Calculated properties

zinc-blende gallium phosphide in #216, complex formed by a Cd dopant on a Ga site and a Mg dopant on a Ga site (Cd_Ga–Mg_Ga), charge -1, spin 1/2, about Cs symmetry, nucleus: P with 2 Ga at 2.30 to 2.31 Å, 1 Mg at 2.49 Å and 1 Cd at 2.52 Å, with the most spin
functional: HSE06
remark: the isotropic part lacks core polarization
principal ³¹P hyperfine value (smallest in size): -64.4 MHz
principal ³¹P hyperfine value (middle in size): -67.1 MHz
principal ³¹P hyperfine value (largest in size): 326 MHz